First-principles data

According to DFT-HSE06, AlN (wurtzite), Zn content 8.33% and Zr content 8.33% of cation sites (stress-free, one quasi-random Al40Zn4Zr4N48 cell) has a static permittivity perpendicular to c (at fixed strain) of 8.73 and a static permittivity along c (at fixed strain) of 11.68.
At the DFT-PBEsol level, wurtzite Al0.75Sc0.25N with Zn on 4.17% of the cation sites and O on 4.17% of the anion sites (stress-free, one quasi-random Al34Sc12Zn2N46O2 cell) shows a static permittivity perpendicular to c (at fixed strain) of 9.72 and a static permittivity along c (at fixed strain) of 12.89.